First-principles data

1. monoclinic Sr₄GaBi (C2/c): r²SCAN shortest distance between two atoms 3.289 Å
2. monoclinic Hg₂As₃Br (C2/c): r²SCAN shortest distance between two atoms 2.438 Å
3. monoclinic Mn₂TiS₄ (C2/m): GGA-PBEsol shortest distance between two atoms 2.270 Å
4. monoclinic NbCrTe₅ (P2₁/m): GGA-PBEsol shortest distance between two atoms 2.670 Å